Relaxed structures from a DFT study of interstitial H at the threading screw (c-type) dislocation in AlN (P63mc)

They can include metastable forms and reference structures, such as a clean host or a free molecule. Learned potentials proposed many of the starting structures, and made any amorphous part.

The defect in the dipole's cell (Al336HN336, charge -3), relaxed in r2SCAN:
673
Lattice="17.0646 -18.8737 2.4891 20.2065 18.8737 -2.4891 0 0 9.9566" pbc="T T T"
N 26.642 11.677 -1.431
N 17.37 11.684 -1.326
N 15.842 14.345 -1.312
N 20.454 11.699 -1.208
N 23.549 11.696 -1.244
N 18.911 14.414 -1.109
N 22.012 14.405 -1.057
Al 14.225 9.909 -1.015
Al 26.666 9.864 -0.893
Al 15.794 7.238 -0.814
Al 25.105 7.184 -0.766
Al 17.343 9.901 -0.76
Al 15.782 12.57 -0.816
N 20.479 17.109 -0.809
Al 20.446 9.896 -0.654
Al 23.555 9.887 -0.699
Al 25.118 12.569 -0.685
Al 18.892 7.201 -0.64
Al 22 7.192 -0.622
Al 18.89 12.6 -0.626
Al 22.003 12.587 -0.58
Al 17.337 4.515 -0.544
Al 20.442 4.504 -0.454
Al 23.563 4.494 -0.513
Al 17.326 15.285 -0.513
Al 20.448 15.282 -0.397
Al 18.884 1.817 -0.215
Al 21.985 1.807 -0.203
H 27.293 1.369 -0.092
N 4.933 4.511 -0.116
Al 23.512 -0.884 0.148
Al 1.838 0.887 0.073
Al 4.92 0.88 0.082
Al 36.022 0.896 0.101
N 32.871 4.537 0.132
N 7.989 4.618 0.096
Al 14.106 -0.917 0.205
Al 7.953 0.924 0.249
Al 32.919 0.935 0.16
N 9.34 2.081 0.175
Al 26.574 -0.957 0.339
N 9.597 7.209 0.409
Al 15.761 -3.575 0.498
Al 6.466 3.596 0.477
N 11.066 -4.506 0.595
Al 25.065 -3.59 0.553
N 29.687 4.428 0.599
N 11.158 4.513 0.595
N 11.149 9.892 0.556
N 29.749 -4.529 0.683
Al 29.711 -1.383 0.736
Al 11.063 1.499 0.675
Al 12.66 -3.531 0.823
Al 31.335 3.523 0.774
Al 7.982 6.353 0.811
N 12.706 7.213 0.769
N 28.179 7.169 0.833
Al 26.596 -6.329 0.905
N 31.501 -1.921 0.934
Al 9.453 3.777 0.886
N 14.254 9.909 0.887
N 7.981 -4.494 1.048
Al 28.078 -3.737 0.954
N 12.865 1.972 1.043
N 26.631 9.867 1.007
N 26.575 4.473 1.083
N 14.272 4.564 1.108
N 15.809 7.222 1.087
N 25.064 7.187 1.13
N 17.354 9.914 1.139
N 15.796 12.622 1.075
Al 11.127 -6.296 1.167
N 9.567 -1.746 1.22
Al 29.768 6.218 1.206
Al 11.118 6.316 1.175
N 20.444 9.904 1.247
N 23.536 9.897 1.201
N 25.093 12.591 1.217
Al 9.567 -9.008 1.292
Al 29.726 -6.282 1.293
N 4.907 -4.48 1.338
N 18.889 7.193 1.26
N 21.981 7.189 1.28
Al 12.67 9.015 1.326
N 18.902 12.622 1.274
N 21.998 12.605 1.32
N 17.329 4.484 1.356
N 20.419 4.481 1.447
N 23.512 4.475 1.389
Al 28.218 8.945 1.435
N 17.344 15.334 1.376
Al 8.014 -6.315 1.538
Al 9.564 -3.63 1.506
N 6.444 -1.781 1.522
Al 14.214 11.716 1.481
N 20.453 15.308 1.501
Al 31.3 -3.606 1.574
N 34.432 -1.748 1.633
N 24.919 1.741 1.609
N 15.747 1.756 1.593
Al 28.116 3.519 1.559
Al 12.698 3.691 1.566
Al 26.648 6.264 1.598
Al 14.231 6.358 1.585
Al 15.78 9.026 1.629
N 3.371 -1.773 1.659
N 18.843 1.776 1.686
N 21.917 1.771 1.7
Al 25.1 8.969 1.702
Al 26.651 11.633 1.651
Al 17.324 11.718 1.747
Al 15.711 14.459 1.718
N 27.784 1.722 1.775
Al 17.326 6.31 1.823
Al 18.884 9.003 1.803
Al 21.994 8.991 1.831
Al 23.55 11.68 1.834
Al 6.471 -3.619 1.909
Al 15.762 3.616 1.927
Al 20.436 6.3 1.918
Al 23.547 6.286 1.857
Al 20.436 11.699 1.868
N 17.279 -0.924 2.003
N 20.387 -0.922 2.002
Al 29.213 0.626 2.033
N 1.83 0.927 1.971
N 4.923 0.927 1.986
N 35.993 0.94 1.99
Al 25.086 3.569 1.961
Al 18.863 14.409 1.978
Al 21.997 14.382 2.02
Al 3.36 -3.604 2.067
N 14.078 -0.972 2.126
N 23.474 -0.941 2.056
N 7.958 0.935 2.112
N 32.799 0.998 2.077
Al 18.87 3.609 2.089
Al 21.979 3.601 2.102
N 26.504 -1.024 2.191
Al 7.893 -0.892 2.22
Al 32.755 -0.933 2.177
Al 10.68 -0.728 2.195
Al 14.12 0.953 2.198
N 18.901 -14.361 2.311
N 18.853 -3.608 2.271
N 21.958 -3.619 2.298
Al 4.905 -0.915 2.329
Al 20.441 17.08 2.258
N 15.794 -14.339 2.381
N 20.418 -6.294 2.448
N 15.741 -3.613 2.394
Al 1.812 -0.908 2.363
Al 35.965 -0.899 2.355
Al 26.352 0.804 2.386
Al 17.295 0.917 2.351
Al 20.393 0.913 2.392
Al 23.45 0.903 2.41
N 10.974 0.989 2.429
N 6.484 3.619 2.382
N 17.337 -11.67 2.494
N 20.439 -11.673 2.477
N 18.878 -8.981 2.515
N 17.313 -6.293 2.492
N 25.055 -3.656 2.458
N 23.527 -11.648 2.606
N 15.773 -8.99 2.618
N 21.977 -8.98 2.557
N 23.524 -6.316 2.551
N 29.561 -1.13 2.609
N 14.222 -11.658 2.657
N 25.09 -9.005 2.743
N 14.205 -6.336 2.684
N 12.633 -3.682 2.728
Al 15.728 -1.764 2.736
Al 18.848 -1.778 2.681
Al 21.943 -1.788 2.71
Al 3.371 1.783 2.661
Al 34.412 1.782 2.718
N 9.558 3.694 2.745
N 31.328 3.699 2.688
N 8.026 6.324 2.711
Al 17.343 -15.282 2.845
Al 20.439 -15.292 2.842
N 26.623 -6.353 2.801
N 28.136 -3.757 2.804
Al 6.447 1.783 2.769
N 12.643 -8.992 2.863
Al 20.413 -4.477 2.929
Al 25.007 -1.823 2.864
Al 14.248 -15.265 2.978
Al 18.887 -12.59 3.018
N 11.079 -11.687 2.951
Al 17.318 -4.475 2.974
Al 23.504 -4.497 3.028
Al 9.5 1.848 3.042
Al 4.918 4.486 2.96
Al 15.789 -12.58 3.104
Al 21.976 -12.585 3.076
Al 17.337 -9.89 3.133
Al 20.427 -9.884 3.107
Al 18.876 -7.18 3.074
Al 21.964 -7.179 3.11
N 11.081 -6.308 3.068
Al 28.023 -1.914 3.143
N 11.158 6.282 3.075
N 29.747 6.317 3.102
Al 23.51 -9.871 3.23
N 9.53 -8.999 3.191
Al 15.788 -7.201 3.188
N 29.768 -6.28 3.192
Al 14.237 -4.54 3.176
Al 7.982 4.524 3.228
Al 32.906 4.537 3.175
N 12.706 8.979 3.227
Al 12.679 -12.581 3.327
Al 14.232 -9.887 3.303
Al 25.056 -7.205 3.294
Al 26.578 -4.544 3.313
Al 12.724 -1.962 3.321
Al 31.375 1.955 3.26
N 28.189 8.98 3.336
N 7.956 -6.338 3.438
N 9.425 -3.732 3.375
N 28.087 3.796 3.436
N 14.263 11.685 3.379
Al 26.63 -9.869 3.484
Al 12.675 -7.211 3.464
N 31.273 -3.471 3.475
N 12.667 3.527 3.464
N 14.245 6.28 3.48
N 26.59 6.336 3.497
Al 9.565 7.2 3.48
N 15.803 8.987 3.527
Al 11.117 -9.917 3.591
Al 28.178 -7.172 3.599
N 29.701 1.349 3.625
N 25.072 8.994 3.602
Al 11.122 9.9 3.634
N 17.374 11.682 3.643
N 26.636 11.662 3.552
N 15.871 14.372 3.608
Al 11.099 -4.526 3.66
Al 11.075 4.506 3.692
Al 29.752 4.513 3.662
N 17.339 6.277 3.722
N 18.901 8.982 3.702
N 21.989 8.987 3.733
N 23.548 11.698 3.735
Al 9.562 -7.229 3.82
Al 29.712 -4.445 3.753
N 6.434 -3.581 3.818
N 10.964 -1.376 3.797
N 15.776 3.569 3.818
N 20.432 6.279 3.818
N 23.521 6.276 3.759
N 20.454 11.698 3.77
N 25.053 3.556 3.862
Al 12.662 7.206 3.859
Al 28.215 7.17 3.905
N 18.921 14.411 3.879
N 22.022 14.403 3.921
N 3.347 -3.574 3.967
Al 27.984 1.975 4.011
N 18.87 3.58 3.987
N 21.962 3.577 4.001
Al 14.222 9.907 3.968
Al 30.75 -1.416 4.139
N 7.915 -0.873 4.067
N 32.717 -0.837 4.133
N 14.113 0.869 4.113
Al 26.662 9.857 4.087
Al 15.798 12.589 4.132
Al 7.968 -4.609 4.163
Al 9.292 -2.067 4.2
N 4.897 -0.879 4.227
N 35.967 -0.859 4.236
N 26.475 0.788 4.216
N 17.289 0.882 4.243
Al 14.193 4.5 4.161
Al 26.608 4.573 4.197
Al 15.772 7.207 4.163
Al 25.091 7.205 4.216
Al 17.338 9.896 4.213
N 20.541 17.109 4.158
N 1.814 -0.875 4.258
N 20.395 0.884 4.29
N 23.476 0.879 4.312
Al 12.452 1.775 4.277
Al 18.881 7.198 4.336
Al 20.442 9.895 4.323
Al 23.55 9.891 4.28
Al 25.119 12.571 4.293
Al 4.902 -4.512 4.416
Al 17.307 4.505 4.432
Al 21.993 7.193 4.357
Al 18.891 12.598 4.352
Al 22.004 12.587 4.398
Al 17.344 15.323 4.446
Al 20.428 4.504 4.523
Al 23.546 4.489 4.46
N 15.792 -1.82 4.631
N 18.868 -1.808 4.579
N 21.959 -1.815 4.609
Al 34.312 -1.758 4.64
N 3.41 1.813 4.56
Al 15.696 1.812 4.612
N 34.496 1.842 4.604
Al 20.464 15.284 4.573
N 17.341 -15.25 4.743
N 20.446 -15.26 4.742
Al 3.355 -1.81 4.742
Al 6.441 -1.816 4.659
N 6.54 1.808 4.67
N 20.423 -4.499 4.829
N 25.047 -1.835 4.756
Al 18.846 1.817 4.758
Al 21.955 1.817 4.792
Al 25.07 1.793 4.764
N 14.231 -15.232 4.871
N 18.891 -12.571 4.917
N 17.321 -4.502 4.872
N 23.533 -4.516 4.928
N 9.721 1.853 4.901
N 4.957 4.501 4.862
N 15.781 -12.559 5.003
N 21.992 -12.572 4.977
N 17.336 -9.886 5.032
N 20.436 -9.881 5.007
N 18.878 -7.19 4.974
N 21.981 -7.191 5.01
N 28.05 -1.987 4.965
Al 1.843 0.887 5.046
N 23.535 -9.882 5.129
N 15.788 -7.22 5.086
N 14.263 -4.612 5.071
Al 17.334 -0.875 5.077
Al 20.421 -0.877 5.082
Al 23.514 -0.88 5.139
Al 4.953 0.877 5.069
Al 36.018 0.895 5.061
N 31.596 2.095 5.121
N 8.068 4.513 5.118
N 32.936 4.64 5.068
Al 17.333 -17.085 5.15
N 12.671 -12.519 5.215
N 14.219 -9.865 5.2
N 25.085 -7.224 5.191
N 26.631 -4.58 5.202
N 12.91 -2.076 5.154
Al 14.297 -0.921 5.233
Al 8.145 0.917 5.176
Al 32.966 0.908 5.181
Al 26.657 -0.892 5.281
Al 18.889 -14.391 5.39
N 26.662 -9.89 5.383
N 12.651 -7.203 5.365
Al 18.88 -3.573 5.351
Al 21.98 -3.575 5.378
N 9.609 7.193 5.377
Al 15.788 -14.387 5.463
N 11.096 -9.88 5.489
N 28.224 -7.204 5.498
Al 20.43 -6.272 5.528
Al 15.785 -3.592 5.46
Al 25.087 -3.581 5.541
Al 29.902 1.248 5.527
Al 6.489 3.578 5.471
N 29.75 4.559 5.545
N 11.145 9.873 5.532
Al 17.342 -11.691 5.573
Al 20.433 -11.685 5.556
Al 18.885 -8.981 5.594
Al 21.975 -8.974 5.639
Al 17.337 -6.282 5.567
Al 23.529 -6.279 5.634
N 11.089 -4.509 5.559
Al 11.182 -1.501 5.649
N 11.18 4.506 5.585
Al 14.242 -11.672 5.73
Al 23.515 -11.671 5.695
Al 15.798 -8.999 5.698
N 9.537 -7.207 5.72
N 29.823 -4.476 5.668
Al 25.074 -8.991 5.826
Al 14.265 -6.35 5.777
Al 9.587 3.529 5.806
Al 31.418 3.794 5.801
Al 8.021 6.295 5.782
N 12.702 7.197 5.755
N 28.179 7.205 5.81
Al 12.677 -9 5.94
Al 26.62 -6.311 5.885
Al 12.794 -3.776 5.858
Al 28.161 -3.563 5.879
N 28.137 1.883 5.932
N 14.255 9.888 5.865
Al 11.123 -11.688 6.026
N 9.381 -1.97 6.012
N 14.262 4.495 6.044
N 26.639 9.897 5.987
N 15.85 12.539 6.034
Al 11.126 -6.314 6.131
N 7.971 -4.56 6.067
N 26.577 4.538 6.067
N 15.804 7.197 6.059
N 25.07 7.208 6.114
N 17.367 9.88 6.113
N 12.681 1.746 6.213
Al 11.114 6.293 6.164
Al 29.777 6.292 6.209
N 18.895 7.184 6.237
N 20.45 9.898 6.225
N 23.539 9.905 6.18
N 25.105 12.604 6.192
Al 9.569 -9.011 6.267
Al 29.736 -6.253 6.262
N 4.911 -4.476 6.316
N 17.334 4.485 6.335
N 21.986 7.188 6.258
Al 12.67 9.001 6.305
N 18.915 12.606 6.256
N 22.008 12.605 6.298
N 20.433 4.478 6.425
N 23.531 4.471 6.362
Al 28.221 8.974 6.417
Al 14.227 11.696 6.444
N 17.366 15.325 6.362
Al 8.01 -6.355 6.54
Al 9.546 -3.691 6.53
N 34.606 -1.73 6.536
N 15.805 1.784 6.516
Al 12.68 3.628 6.499
Al 28.211 3.625 6.466
Al 14.227 6.313 6.539
N 20.477 15.307 6.475
Al 31.389 -3.62 6.632
N 3.404 -1.77 6.642
N 6.499 -1.752 6.554
Al 26.656 6.3 6.606
Al 15.781 9.005 6.601
Al 26.674 11.671 6.63
N 18.879 1.779 6.658
N 21.985 1.776 6.688
N 25.143 1.757 6.66
Al 25.106 8.989 6.685
Al 17.354 11.669 6.729
Al 30.377 -0.785 6.836
Al 17.33 6.307 6.801
Al 23.556 6.289 6.831
Al 18.895 8.989 6.782
Al 22.001 8.991 6.809
Al 20.45 11.692 6.847
Al 23.563 11.686 6.812
Al 15.82 14.297 6.751
Al 6.481 -3.614 6.887
N 31.818 -1.861 6.906
N 1.878 0.93 6.947
Al 15.772 3.62 6.905
Al 20.444 6.296 6.897
Al 18.895 14.395 6.944
N 17.372 -17.048 7.046
Al 3.371 -3.602 7.048
N 17.33 -0.922 6.982
N 20.428 -0.917 6.982
N 23.542 -0.922 7.031
N 4.976 0.929 6.964
N 33.136 0.999 7.036
N 36.091 0.955 6.968
Al 25.129 3.607 6.951
Al 22.017 14.38 6.997
N 14.29 -0.935 7.098
N 8.173 0.974 7.096
Al 18.883 3.61 7.064
Al 22.001 3.605 7.087
Al 8.126 -0.952 7.164
N 26.744 -0.899 7.217
Al 11.574 0.718 7.184
Al 14.358 0.892 7.211
Al 20.504 17.071 7.25
N 18.908 -14.366 7.29
N 18.874 -3.604 7.251
N 21.983 -3.606 7.277
Al 1.859 -0.904 7.34
Al 4.954 -0.912 7.311
Al 36.08 -0.887 7.329
Al 33.203 -0.802 7.334
Al 17.345 0.92 7.325
Al 26.896 1.035 7.291
N 15.797 -14.35 7.361
N 20.43 -6.292 7.427
N 15.766 -3.614 7.366
N 25.103 -3.605 7.436
N 11.27 -0.998 7.41
Al 20.442 0.918 7.367
Al 23.577 0.92 7.362
N 30.193 0.988 7.387
N 6.508 3.617 7.367
N 17.343 -11.672 7.472
N 20.45 -11.677 7.456
N 18.885 -8.982 7.494
N 21.99 -8.983 7.538
N 17.325 -6.293 7.468
N 23.541 -6.297 7.533
N 23.552 -11.677 7.59
N 14.241 -11.627 7.628
N 15.783 -8.98 7.597
Al 3.412 1.787 7.636
N 25.098 -9.004 7.722
N 14.223 -6.319 7.677
N 12.69 -3.695 7.718
Al 18.885 -1.774 7.663
Al 21.995 -1.771 7.686
Al 6.525 1.767 7.704
Al 34.583 1.842 7.742
N 9.615 3.681 7.711
N 31.381 3.793 7.657
N 8.039 6.336 7.673
Al 17.347 -15.287 7.822
Al 20.451 -15.294 7.819
N 12.651 -8.974 7.841
N 26.644 -6.338 7.776
N 28.212 -3.668 7.787
Al 15.804 -1.78 7.757
Al 25.134 -1.74 7.781
Al 31.647 1.963 7.775
Al 14.236 -15.274 7.937
N 11.096 -11.648 7.931
Al 17.336 -4.478 7.948
Al 20.433 -4.471 7.906
Al 4.933 4.482 7.942
Al 18.893 -12.591 7.996
N 11.086 -6.279 8.033
Al 23.539 -4.465 8
Al 12.75 -1.851 8.023
Al 15.792 -12.58 8.075
Al 21.988 -12.594 8.058
Al 17.342 -9.889 8.112
Al 20.435 -9.885 8.085
Al 18.886 -7.179 8.051
Al 21.979 -7.174 8.087
N 11.16 6.305 8.065
N 29.75 6.303 8.107
Al 23.524 -9.885 8.206
N 9.534 -8.972 8.17
Al 15.8 -7.194 8.174
N 29.754 -6.33 8.158
Al 14.268 -4.521 8.203
Al 26.62 -4.512 8.241
Al 8.011 4.54 8.158
Al 32.937 4.565 8.197
N 12.706 8.991 8.205
Al 12.712 -12.521 8.311
Al 14.243 -9.866 8.282
Al 25.069 -7.195 8.267
Al 28.177 -1.887 8.299
Al 9.527 1.961 8.299
N 28.14 3.676 8.294
N 28.189 8.978 8.317
N 14.259 11.682 8.348
Al 12.681 -7.194 8.438
N 7.996 -6.276 8.435
N 9.578 -3.528 8.428
N 12.818 3.731 8.368
N 14.284 6.336 8.44
Al 26.629 -9.886 8.46
N 31.379 -3.843 8.503
N 26.609 6.298 8.498
Al 9.566 7.205 8.464
N 15.814 9.004 8.502
Al 11.124 -9.887 8.573
Al 28.172 -7.198 8.577
N 29.878 -1.199 8.648
Al 29.739 4.445 8.633
N 25.08 8.989 8.582
Al 11.116 9.897 8.614
Al 11.17 -4.506 8.658
Al 29.723 -4.536 8.748
Al 11.145 4.524 8.653
N 17.351 6.287 8.703
N 23.526 6.275 8.731
N 18.905 8.984 8.683
N 21.992 8.987 8.71
Al 9.58 -7.203 8.812
N 6.466 -3.566 8.779
N 11.285 1.369 8.782
N 15.807 3.583 8.815
N 25.064 3.56 8.846
N 20.44 6.28 8.797
Al 12.677 7.221 8.825
N 3.369 -3.573 8.947
Al 28.22 7.159 8.889
Al 31.584 -1.991 8.955
N 18.89 3.58 8.963
N 21.978 3.577 8.985
Al 8.049 -4.498 9.122
N 8.135 -0.867 9.079
N 14.334 0.871 9.057
Al 26.708 4.462 9.135
Al 9.796 -1.774 9.239
N 1.858 -0.874 9.239
N 4.96 -0.877 9.204
N 36.057 -0.861 9.233
N 33.077 -0.746 9.169
Al 29.981 0.706 9.232
N 17.347 0.883 9.223
N 23.508 0.863 9.248
Al 12.956 2.064 9.188
Al 14.274 4.607 9.161
N 26.653 0.822 9.27
N 20.421 0.882 9.263
Al 4.934 -4.5 9.392
N 3.39 1.817 9.534
Al 6.552 -1.809 9.575
N 18.846 -1.805 9.562
N 21.955 -1.813 9.584
N 6.461 1.825 9.599
N 34.501 1.873 9.637
N 20.464 -15.257 9.718
N 17.363 -15.239 9.724
Al 3.403 -1.81 9.715
N 15.714 -1.804 9.658
N 25.043 -1.836 9.678
Al 34.476 -1.776 9.705
Al 15.804 1.818 9.654
Al 25.078 1.797 9.675
N 31.422 1.894 9.672
N 14.263 -15.2 9.844
N 17.297 -4.491 9.85
N 20.412 -4.495 9.805
N 18.896 -12.563 9.895
N 23.521 -4.511 9.899
N 12.534 -1.853 9.882
N 21.998 -12.574 9.957
N 15.791 -12.538 9.975
N 17.331 -9.871 10.01
N 20.434 -9.878 9.985
N 18.869 -7.183 9.952
N 21.975 -7.189 9.985
Al 17.399 -17.07 10.133
N 23.533 -9.882 10.103
N 15.764 -7.185 10.07
N 26.59 -4.606 10.136
N 14.183 -4.51 10.093
Al 17.299 -0.873 10.065
Al 20.412 -0.878 10.058
N 12.691 -12.499 10.21
N 14.219 -9.85 10.18
N 25.073 -7.23 10.163
N 28.008 -2.061 10.155
N 12.636 -7.19 10.335
Al 18.866 -3.571 10.328
Al 15.813 -14.358 10.436
Al 18.906 -14.381 10.369
N 26.657 -9.89 10.362
Al 21.969 -3.575 10.353
Al 20.438 -11.681 10.534
N 11.094 -9.876 10.471
N 28.207 -7.213 10.48
Al 17.327 -6.271 10.549
Al 20.423 -6.269 10.504
Al 17.348 -11.676 10.55
Al 18.884 -8.974 10.572
Al 21.974 -8.972 10.614
Al 23.52 -6.279 10.607
Al 14.256 -11.653 10.716
Al 23.521 -11.67 10.664
Al 15.791 -8.976 10.678
N 9.539 -7.197 10.708
Al 14.224 -6.294 10.749
Al 25.067 -8.994 10.801
Al 12.674 -8.989 10.919
Al 11.123 -11.69 11.009
N 17.371 -17.043 12.031
